Simulation summary

Formula; Space group; Method; Interband ε2 (0.5 eV); Interband ε2 (0.75 eV); Interband ε2 (1 eV); Interband ε2 (1.25 eV); Interband ε2 (1.5 eV); Interband ε2 (2 eV)
Ba2Ag4Ga3Sn; P-4m2; DFT (r2SCAN); 77; 47; 31; 28; 26; 15